{"compound": "O_i near the SiO2/4H-SiC(0001) and (000-1) interfaces (structure model 3)", "system": "2.8 Å into the amorphous SiO2 from interface 1, the Si face, (0001), of 4H-SiC against SiO2, bonded to 2 Si at charge 0, bonded to 2 Si at charge -2", "method": "r²SCAN", "remark": "one site in one model; the defect moves or rebonds away from this site; the same calculation in HSE06 missed its lab check", "thermodynamic transition level ε(0/-1) relative to the 4H-SiC valence band maximum [eV]": 0.83}